First-principles data

Task: estimate the DFT-PBEsol result for substitutional Sb on the Si site (site 3 of 4) in PdPt3Si4 (space group Pm, No. 6) (sublattice concentration 1/16).
Answer: lattice constant a 5.618 Å, lattice constant b 3.613 Å, lattice constant c 5.971 Å, mean distance from the doped site to its 8 nearest neighbours 2.741 Å and change in volume per atom 2.370 %

Task: estimate the DFT (LDA) result for HfN4O4W2Zr (space group P1, No. 1) (remark: doubtful: it includes the strain energy of another functional's geometry).
Answer: energy of mixing from HfWN2O2 and ZrWN2O2 in the Pc structure 0.159 meV/atom